Simulation summary

According to HSE, CuBaBSe3 (space group P2_1) has a cell volume per atom of 26.3 Å^3/atom.